First-principles data

| Formula | Space group | Case | Method | Remark | Result |
|---|---|---|---|---|---|
| Ba$_7$In$_3$O$_2$ | P2/m | Y substituting for Ba (YBa) (site 3 of 4), 1 in 14 | r2SCAN meta-GGA | - | density of states within about 0.4 eV of the Fermi level 0.460 states/eV per atom |
| Ca$_2$RuIr$_3$Si$_4$ | P$\bar{4}$m2 | Ni substituting for Ru (NiRu), 1 in 4 | GGA-PBEsol | - | density of states within about 0.4 eV of the Fermi level 0.470 states/eV per atom |
| (001)-oriented dihafnium nitride surface | Pnnm | 9.6 Å film | optB88-vdW | - | density of states within about 0.2 eV of the Fermi level 0.651 states/eV per atom |
| LiTaIrAl | F$\bar{4}$3m | neutral vacant Ta site (VTa), 32-atom cell, from the pure elements | r2SCAN meta-GGA | - | formation energy 3.02 eV |
| galena (PbS) | Fm-3m | Re substituting for Pb, 1 in 16 | HSE06 hybrid DFT | - | calculated gap between filled and empty levels 0.000 eV; largest spin moment on one atom 2.681 μB |
| ZnPb$_3$S$_4$ | Pm$\bar{3}$m | - | SevenNet-l3i5 (machine-learned potential) | - | elastic Debye temperature 231.3 K |
| Ge5Si3C2 | Imm2 | (010) surface, 3.6 Å film | GGA-PBEsol | doubtful | density of states within about 0.2 eV of the Fermi level 0.298 states/eV per atom |
| Sr$_5$Pt$_2$Sn | Fmmm | - | HSE12s | - | density of states within about 0.4 eV of the Fermi level 0.499 states/eV per atom |